{"formula": "m-ZrO2", "case": "N–Ta defect pair (N_O–Ta_Zr), minimum-energy configuration at every charge state", "xc": "r2SCAN meta-GGA", "remark": "not checked against measurements", "P_min (q = 0), lowest principal value of the elastic dipole tensor P_ij (P > 0 for expansion) [eV]": -6.1, "intermediate eigenvalue of the elastic dipole tensor in charge state 0 (positive for lattice expansion) [eV]": -3.4, "P_1 in the 0 charge state (elastic dipole principal values ordered P_1 ≥ P_2 ≥ P_3, positive for dilatation of the crystal) [eV]": -1.9}